Simulation summary

r2SCAN ΔSCF on r2SCAN+rVV10 geometries gives an Al atom (bonded to 3 C, and to N of the surface) of intact adsorbed AlEt3 on adsorbate-free β-Si$_3$N$_4$(0001) (θ = 0.67 nm⁻²) (remark: not checked against measurements; the surface is metastable, as it has a lower form; at best metastable, as a reacted form is lower) an Al 2p3/2 BE shift vs. Al bonded to 3 C in AlEt3(g) of 0.49 eV, an initial-state part of the Al 2p3/2 shift (relative to Al bonded to 3 C in gaseous AlEt3) of 1.87 eV and a final-state (screening) part of the Al 2p3/2 shift (relative to Al bonded to 3 C in gaseous AlEt3) of -1.38 eV.

r2SCAN ΔSCF on r2SCAN+rVV10 geometries gives a surface Al atom (bonded to 3 N, and to N of the adsorbate; 0.1 Å above the adsorbate-free surface's top heavy atom) beside intact adsorbed SiH3(NMe2) on clean AlN(10-10) (θ = 1.08 nm⁻²) (remark: its lab check passed, but had no case like this; at best metastable, as a reacted form is lower) a XPS chemical shift of Al 2p3/2 from the substrate component of 0.39 eV, an Al 2p3/2 initial-state shift vs. the substrate line of 0.31 eV and an Al 2p3/2 XPS shift due to final-state effects, measured from the substrate's own peak of 0.08 eV.

r2SCAN ΔSCF on r2SCAN+rVV10 geometries predicts that a surface Al atom (bonded to 5 O; 2.4 Å below the adsorbate-free surface's top heavy atom; one of 2 alike) beside intact adsorbed pyridine on bare amorphous Al2O3 (coverage 0.90 per nm²) (remark: one small patch, and a learned potential made the glass; a bond of the surface opens) has a XPS chemical shift of Al 2p3/2 from the substrate component of 0.13 eV, an Al 2p3/2 initial-state shift vs. the substrate line of 0.04 eV and an Al 2p3/2 XPS shift due to final-state effects, measured from the substrate's own peak of 0.09 eV.

RPBE ΔSCF on r2SCAN+rVV10 geometries gives an Al atom (bonded to 3 C, and to N of the surface) of intact adsorbed AlEt3 on TiN(111), with a full layer of NH in the places of the next N (coverage 1.08 per nm²) (remark: not checked against measurements; an idealized termination; the hole is probably overscreened in this small cell) a core-level Al 2p3/2 binding-energy shift (relative to Al bonded to 3 C in gaseous AlEt3, after adding the adsorbate-free surface's work function) of -3.98 eV.

r2SCAN ΔSCF on r2SCAN+rVV10 geometries predicts that an Al atom (bonded to C and 2 Cl, and to 2 O of the surface) of intact adsorbed AlMeCl2 on hydroxylated monoclinic HfO2(-111), with 2.3 terminal OH and 2.3 bridging OH per nm² (coverage 0.76 per nm²) (remark: not checked against measurements; a bond of the surface opens) has a core-level Al 2p3/2 binding-energy shift (relative to Al bonded to C and 2 Cl in gaseous AlMeCl2) of -2.52 eV, an initial-state part of the Al 2p3/2 shift (relative to Al bonded to C and 2 Cl in gaseous AlMeCl2) of -1.21 eV and a final-state (screening) part of the Al 2p3/2 shift (relative to Al bonded to C and 2 Cl in gaseous AlMeCl2) of -1.31 eV.